Calculations on Zr3S2Se4 (R3) (+2% uniaxial strain along [0001], other dimensions held) with GFN1-xTB (tight binding) (remark: doubtful: it relaxed to a cell whose proportions differ from the given one's by over 8%; without LO-TO splitting) yield a highest-frequency Γ mode without LO–TO splitting of 256 1/cm.
Calculations on ordered ZnSe0.4Te0.6 (I-4m2, no. 119) with GGA-PBEsol (remark: without LO-TO splitting) yield a highest-frequency Γ mode without LO–TO splitting of 218 1/cm.
With r²SCAN, we obtain for RuNiSrGe2 (I-4m2, no. 119) ((001)-plane biaxial strain: +3%) (remark: without LO-TO splitting) a highest-frequency Γ mode without LO–TO splitting of 264 1/cm.
Calculations on Mg6S5Se (P-3m1, no. 164) with HSE (remark: without LO-TO splitting) yield a highest-frequency Γ mode without LO–TO splitting of 395 1/cm.
With r²SCAN, we obtain for PdTlRbF3Br (Pm, no. 6) ((001)-plane biaxial strain: +2%) (remark: without LO-TO splitting) a highest-frequency Γ mode without LO–TO splitting of 499 1/cm.
With MACE-MPA-0 (machine-learned potential), we obtain for Bi3AgO6 (P2/m, no. 10) (remark: without LO-TO splitting) a highest-frequency Γ mode without LO–TO splitting of 522 1/cm.
Calculations on InPdPt (C2/m, no. 12) with HSE (remark: without LO-TO splitting) yield a highest-frequency Γ mode without LO–TO splitting of 187 1/cm.
Calculations on InTi2HfB (P4/mmm, no. 123) with PET-OMat-S (machine-learned potential) (remark: without LO-TO splitting) yield a highest-frequency Γ mode without LO–TO splitting of 661 1/cm.